DFT results

At the r2SCAN+rVV10 level, rhombohedral Pb3Zn2Te5 [R3m] shows a direction-averaged hole mass m_h (harmonic mean) of 0.665 m₀. At the vdW-DF2 level, trigonal Sr2CaMg6Sb6 [P-31m] shows a direction-averaged hole mass m_h (harmonic mean) of 0.228 m₀ and a mixing enthalpy with respect to P-3m1 CaMg2Sb2 and P-3m1 SrMg2Sb2 of 3.398 meV atom⁻¹. At the r2SCAN+rVV10+SOC level, cubic PbZn3S4 [P-43m] shows a direction-averaged hole mass m_h (harmonic mean) of 0.823 m₀. According to LDA (VWN), trigonal NaIrS2 [P-3m1] has a direction-averaged hole mass m_h (harmonic mean) of 0.882 m₀. According to r2SCAN meta-GGA, monoclinic K5H4F [C2/m] (remark: doubtful) has a direction-averaged hole mass m_h (harmonic mean) of 1.992 m₀. At the rVV10 level, monoclinic Sn4S2TeSe [Pm] shows a direction-averaged hole mass m_h (harmonic mean) of 0.302 m₀, a Hill-averaged shear modulus G_H of 15.59 GPa, a polycrystalline Young's modulus (Hill) of 39.32 GPa, a frequency of the highest optical mode at Γ in the computed cell of 242.4 cm-1, a mixing enthalpy with respect to Pmn21 Sn2STe and Pmn21 Sn2SSe of 6.454 meV atom⁻¹ and a Poisson's ratio (Voigt–Reuss–Hill average) of 0.261. According to GGA-PBEsol, cubic BaSrAuP [F-43m] has a direction-averaged hole mass m_h (harmonic mean) of 0.240 m₀, a Hill-averaged shear modulus G_H of 25.54 GPa, a polycrystalline Young's modulus (Hill) of 64.89 GPa, a c11 of 94.57 GPa and a c12 of 23.37 GPa. At the rVV10 level, monoclinic Sb4Se4ICl3 [Cm] shows a direction-averaged hole mass m_h (harmonic mean) of 0.494 m₀, a Hill-averaged shear modulus G_H of 11.85 GPa, a polycrystalline Young's modulus (Hill) of 30.70 GPa, a frequency of the highest optical mode at Γ in the computed cell of 216.4 cm-1, a mixing enthalpy with respect to R-3m SbSeCl and R-3m SbSeI of 3.738 meV atom⁻¹ and a Poisson's ratio (Voigt–Reuss–Hill average) of 0.296. At the WC level, tetragonal Na2Mg2PSb [P4mm] shows a direction-averaged hole mass m_h (harmonic mean) of 0.467 m₀. According to r2SCAN meta-GGA, orthorhombic AlB4N3P2 [Imm2] has a direction-averaged hole mass m_h (harmonic mean) of 0.428 m₀. At the r2SCAN+D3(BJ) level, orthorhombic MgZnSn2O6 [Imm2] (remark: doubtful) shows a direction-averaged hole mass m_h (harmonic mean) of 1.362 m₀. At the r2SCAN meta-GGA level, trigonal RaBi2O6 [P-31m] shows a direction-averaged hole mass m_h (harmonic mean) of 1.838 m₀. At the GGA-PBEsol level, orthorhombic Ga5NP3As [Imm2] shows a direction-averaged hole mass m_h (harmonic mean) of 0.151 m₀, a Hill-averaged shear modulus G_H of 54.13 GPa, a polycrystalline Young's modulus (Hill) of 135.9 GPa, a Poisson's ratio (Voigt–Reuss–Hill average) of 0.255 and an empirically predicted hardness H_V of 8.174 GPa. According to r2SCAN meta-GGA, NaTlSeTe [I212121] has a direction-averaged hole mass m_h (harmonic mean) of 0.427 m₀, a Hill-averaged shear modulus G_H of 5.88 GPa, a polycrystalline Young's modulus (Hill) of 16.13 GPa, a Poisson's ratio (Voigt–Reuss–Hill average) of 0.372 and a v_L (polycrystal) of 2.383 km s⁻¹. At the r2SCAN meta-GGA level, monoclinic CdSbP [C2] shows a direction-averaged hole mass m_h (harmonic mean) of 0.188 m₀. According to r2SCAN meta-GGA, Cd4BeS4Se [R3m] has a direction-averaged hole mass m_h (harmonic mean) of 0.429 m₀. At the HLE16 level, orthorhombic Mg2CdZnS4 [Amm2] shows a direction-averaged hole mass m_h (harmonic mean) of 0.909 m₀. At the r2SCAN meta-GGA level, orthorhombic Cs2Sn2Cl5I [Amm2] shows a direction-averaged hole mass m_h (harmonic mean) of 0.196 m₀. According to LAK, cubic MgTiRhTl [F-43m] (remark: doubtful) has a direction-averaged hole mass m_h (harmonic mean) of 0.785 m₀. According to r2SCAN+SOC, trigonal TiSi5C6 [P3m1] has a direction-averaged hole mass m_h (harmonic mean) of 0.751 m₀. According to TASK, trigonal Sr3S2Te [P-3m1] has a direction-averaged hole mass m_h (harmonic mean) of 0.652 m₀. At the GGA-PBEsol level, Sr5Se3STe [Cm] shows a direction-averaged hole mass m_h (harmonic mean) of 0.414 m₀, a frequency of the highest optical mode at Γ in the computed cell of 203.7 cm-1 and a mixing enthalpy with respect to I4/m Sr5Se4Te and I4/m Sr5S4Te of 2.975 meV atom⁻¹. At the MGGAC level, tetragonal Na4OBrI [I4mm] (remark: doubtful) shows a direction-averaged hole mass m_h (harmonic mean) of 3.046 m₀. According to HSE06 hybrid DFT, monoclinic Cu2ZnIn2Se3S2 [Cm] has a direction-averaged hole mass m_h (harmonic mean) of 0.377 m₀ and a mixing enthalpy with respect to Cm Cu2ZnIn2S5 and Cm Cu2ZnIn2Se5 of 2.385 meV atom⁻¹. At the GGA-PBEsol level, tetragonal MgCdZn2S4 [P-42m] shows a direction-averaged hole mass m_h (harmonic mean) of 0.421 m₀, a Hill-averaged shear modulus G_H of 24.20 GPa, a polycrystalline Young's modulus (Hill) of 64.92 GPa, a c11 of 85.03 GPa and a c12 of 58.12 GPa. According to r2SCAN meta-GGA, orthorhombic indium(III) arsenate [Cmcm] has a direction-averaged hole mass m_h (harmonic mean) of 1.696 m₀, a Hill-averaged shear modulus G_H of 44.08 GPa, a polycrystalline Young's modulus (Hill) of 112.3 GPa, a Poisson's ratio (Voigt–Reuss–Hill average) of 0.274 and a v_L (polycrystal) of 5.150 km s⁻¹. At the r2SCAN meta-GGA level, cubic Ba2GaSbO6 [Fm-3m] (remark: doubtful) shows a direction-averaged hole mass m_h (harmonic mean) of 1.036 m₀. According to vdW-DF2, Mg3Zn3S2Te2Se2 [Cm] has a direction-averaged hole mass m_h (harmonic mean) of 0.354 m₀ and a mixing enthalpy with respect to Cm Mg3Zn3S2Te4 and Cm Mg3Zn3S2Se4 of 22.62 meV atom⁻¹. At the r2SCAN meta-GGA level, monoclinic BaSrCdTeO6 [Cm] (remark: doubtful) shows a direction-averaged hole mass m_h (harmonic mean) of 2.072 m₀. At the mTASK level, trigonal W2CrSe4Te2 [P3m1] (remark: not the ground state; doubtful) shows a direction-averaged hole mass m_h (harmonic mean) of 1.440 m₀. According to GGA-PBEsol, triclinic Mg2Cd2SeS3 [P1] has a direction-averaged hole mass m_h (harmonic mean) of 0.551 m₀, a Hill-averaged shear modulus G_H of 16.48 GPa, a polycrystalline Young's modulus (Hill) of 44.42 GPa, a frequency of the highest optical mode at Γ in the computed cell of 352.6 cm-1, a mixing enthalpy with respect to Pc MgCdSe2 and Pc MgCdS2 of 12.87 meV atom⁻¹ and a Poisson's ratio (Voigt–Reuss–Hill average) of 0.348. At the r2SCAN+D3(BJ)-ATM+SOC level, SrGaAlTeSe3 [Aem2] shows a direction-averaged hole mass m_h (harmonic mean) of 0.758 m₀.